Simulation summary

CeIr3 [R-3m]
functional: r²SCAN
remark: the magnetic order is undecided
largest atomic magnetic moment: 0.38 μ_B
μ$_{0M}$: 0.01 T
spin polarization ratio at the Fermi energy (absolute value): 1 %
energy change from FM to the most stable non-FM ordering: 0.0 meV per magnetic atom

Y$_3$Ge$_2$ [P4/mbm]
functional: r²SCAN
remark: the magnetic order is undecided
largest atomic magnetic moment: 0.11 μ_B
μ$_{0M}$: 0.06 T
spin polarization ratio at the Fermi energy (absolute value): 2 %

Ba2DyCu2CoO7 [Pmmm]
functional: r²SCAN
remark: 4f moments left out
largest atomic magnetic moment: 2.01 μ_B
μ$_{0M}$: 0.00 T
spin polarization ratio at the Fermi energy (absolute value): 0.00 %
energy change from FM to the most stable non-FM ordering: -8 meV per magnetic atom

CoCd$_4$Zn$_3$Sn$_8$Sb$_{16}$ [I$\bar{4}$]
functional: r2SCAN+rVV10
remark: the magnetic order is undecided
largest atomic magnetic moment: 2.09 μ_B
μ$_{0M}$: 0.03 T
spin polarization ratio at the Fermi energy (absolute value): 14 %

In$_3$CrO$_6$ [R$\bar{3}$]
functional: r2SCAN+U
remark: the magnetic order is undecided
largest atomic magnetic moment: 2.48 μ_B
μ$_{0M}$: 0.00 T
energy change from FM to the most stable non-FM ordering: -2 meV per magnetic atom

Fe$_2$Te$_4$O$_{11}$ [P2$_1$/c]
functional: r2SCAN+U
largest atomic magnetic moment: 3.96 μ_B
μ$_{0M}$: 0.00 T
energy change from FM to the most stable non-FM ordering: -18 meV per magnetic atom

In$_7$TiV$_8$O$_{32}$ [C2/m]
functional: HSE
remark: the magnetic order is undecided
largest atomic magnetic moment: 0.67 μ_B
μ$_{0M}$: 0.02 T

Mn$_4$FeC$_2$ [C2]
functional: r²SCAN
largest atomic magnetic moment: 3.04 μ_B
μ$_{0M}$: 0.57 T
spin polarization ratio at the Fermi energy (absolute value): 19 %